Computed values

optB88-vdW//rev-vdW-DF2 gives the reaction MoF6* → MoF5* + F* on Mo(110) precovered with 3.6 CH3 per nm² (1.12 nm² cell) (remark: the same calculation in rev-vdW-DF2 missed its lab check on clean surfaces' barriers; any barrier to entering the layer is left out; the saddle is mainly another motion than the bond's breaking; further bonds break past the saddle) a transition-state energy relative to the gas-phase reactant of -2.47 eV.
rev-vdW-DF2 gives the reaction Ru(C6H6)(tmm)* → Ru(tmm)* + C6H6* on Ru(0001) precovered with 7.5 CO per nm² (1.59 nm² cell, tmm: trimethylenemethane) (remark: this method missed its lab check on clean surfaces' barriers; any barrier to entering the layer is left out; DFT didn't follow the whole path) a transition-state energy relative to the gas-phase reactant of -0.88 eV.